Within r²SCAN+rVV10, the fluorinated rutile GeO$_{2}$(110) surface with 5.6 terminal and 5.6 bridging F atoms per nm², in which 1.9 O atoms per nm² are then each replaced by 2 F (1.07 nm² surface cell) (remark: a rebuilt layer, which a real surface needn't reach; from a provisional projection; sensitive to the slab's thickness) is found to have an average F-Ge ICOHP for added F bonded to 2 Ge (at least one of them more than 0.6 Å above the F) of -4.65 eV and an average ICOBI(F–Ge) (added F bound to 2 Ge, one or more of which sit over 0.6 Å above it) of 0.37.